DFT results

When Mo2RuCu (#99) is calculated with TM, the density of states within about 0.2 eV of the Fermi energy is 1.006 states/eV per atom and the avg. Fermi velocity v_F is 2.558 10⁵ m/s.

When RbMgBi (P4/nmm) is calculated with TPSS, the hole conductivity effective mass (directional harmonic mean) is 0.422 m_e.

When Sc3AlN4 (#139) (biaxially strained by +1% in the (001) plane) is calculated with HSE, the volume is 10.8 Å³/atom.

When Cu2YGaSe4 (#121) is calculated with N12, the K_0 is 59 GPa.

When HfCuGa (#187) is calculated with optB88-vdW, the volume is 16.3 Å³/atom.

We ran GW (G₀W₀@r2SCAN) on chalcopyrite ZnSnN2 (at a pressure of 2.5 GPa) and found that its calculated E_g is 1.01 eV.

We ran GGA-PBEsol on La3AuGa2 (#123) (biaxially strained by -1.5% in the (001) plane) and found that its volume is 25.4 Å³/atom.

We ran GGA-PBEsol on La2ZnHfO6 (#148) and found that its lowest optical-branch frequency at the BZ center (negative for an imaginary mode) is -58.86 cm^-1, its average high-frequency dielectric constant is 5.082, its polarization-averaged long-wavelength refractive index is 2.254 and its optical birefringence (extraordinary minus ordinary) is -0.121.